VNbN2 (P-6m2) by DFT-PBEsol => density of states within about 0.2 eV of the Fermi energy 0.170 states/eV per atom, average band velocity magnitude at E_F 2.464 10⁵ m/s
(110) Ni3Pt surface (P4/mmm, no. 123), 5.6 Å slab by DFT-PBEsol => density of states within about 0.2 eV of the Fermi energy 1.665 states/eV per atom, spin polarisation near the Fermi level -62.61 %, largest atomic spin magnetic moment 0.829 μ_B
TiO2, (100) film, about 14 Å thick, with S for the outermost O by DFT-PBEsol (remark: doubtful) => density of states within about 0.2 eV of the Fermi energy 0.199 states/eV per atom
Co3Ni2 (C2/m) by DFT-r2SCAN => density of states within about 0.2 eV of the Fermi energy 0.761 states/eV per atom, spin polarisation near the Fermi level -64.65 %, largest atomic spin magnetic moment 1.898 μ_B
ordered Ta0.5Nb0.5N (P-6m2, no. 187) by DFT (LDA) => density of states within about 0.2 eV of the Fermi energy 0.087 states/eV per atom
(001) rocksalt titanium(IV) carbide surface, 6.4 Å slab by DFT-r2SCAN => density of states within about 0.2 eV of the Fermi energy 0.169 states/eV per atom
(001) Al2NiCo surface (P21, no. 4), 4.6 Å slab by DFT-PBE => density of states within about 0.2 eV of the Fermi energy 0.750 states/eV per atom
TiH2 (titanium(II) hydride), (101)-oriented slab, approximately 8 Å thick, with F on the outermost H sites by DFT (LDA) => density of states within about 0.2 eV of the Fermi energy 0.566 states/eV per atom
MgAl5 (C2/m), (010) surface, 4.4 Å film by DFT-PBEsol (remark: doubtful) => density of states within about 0.2 eV of the Fermi energy 0.424 states/eV per atom
(0001) dhcp cobalt metal surface, 4.0 Å slab by DFT-r2SCAN => density of states within about 0.2 eV of the Fermi energy 0.602 states/eV per atom, spin polarisation near the Fermi level -60.30 %, largest atomic spin magnetic moment 1.838 μ_B
(010) PdCoAs surface (Pnma, no. 62), 7.4 Å slab by DFT-PBE => density of states within about 0.2 eV of the Fermi energy 0.728 states/eV per atom
TiNiCdTe4 (R3m, no. 160) by DFT (LDA) => density of states within about 0.2 eV of the Fermi energy 0.737 states/eV per atom
Ta (Im-3m), (110) surface, 11.7 Å film by rSCAN => density of states within about 0.2 eV of the Fermi energy 1.270 states/eV per atom
ZrTiSi4 (Amm2), (010) surface, 3.6 Å film by DFT-PBEsol => density of states within about 0.2 eV of the Fermi energy 0.944 states/eV per atom
MoW2Si6 (C2/m, no. 12) by DFT-PBEsol (remark: doubtful) => density of states within about 0.2 eV of the Fermi energy 0.089 states/eV per atom
(110) Zr2CN surface (P4/mmm, no. 123), 6.9 Å slab by DFT-PBEsol => density of states within about 0.2 eV of the Fermi energy 0.270 states/eV per atom
(001) Al2Co surface (P2/m, no. 10), 6.3 Å slab by RPBE => density of states within about 0.2 eV of the Fermi energy 0.623 states/eV per atom
2H-vanadium(IV) sulfide by DFT (LDA) => density of states within about 0.2 eV of the Fermi energy 0.944 states/eV per atom, largest atomic spin magnetic moment 0.000 μ_B
(010) PbSr surface (Cmcm, no. 63), 12.4 Å slab by DFT-r2SCAN => density of states within about 0.2 eV of the Fermi energy 0.367 states/eV per atom
Sn2CuAu (P-3m1, no. 164) by DFT-PBEsol => density of states within about 0.2 eV of the Fermi energy 0.321 states/eV per atom, average band velocity magnitude at E_F 11.36 10⁵ m/s, arithmetic mean of the Voigt and Reuss shear moduli 32.00 GPa, E_VRH 86.12 GPa, elastic stiffness c11 122.4 GPa, elastic stiffness c12 82.71 GPa
CoWHf (Fmmm, no. 69) by BLYP => density of states within about 0.2 eV of the Fermi energy 0.803 states/eV per atom
(0001) Rh3W surface (P63/mmc, no. 194), 6.5 Å slab by DFT-PBEsol => density of states within about 0.2 eV of the Fermi energy 1.371 states/eV per atom
(110) Hg2K surface (Imma, no. 74), 11.2 Å slab by DFT-PBE (remark: doubtful) => density of states within about 0.2 eV of the Fermi energy 0.464 states/eV per atom
Au (gold) (Fm-3m, no. 225), (001) surface, 4.1 Å slab by LDA (VWN) => density of states within about 0.2 eV of the Fermi energy 0.373 states/eV per atom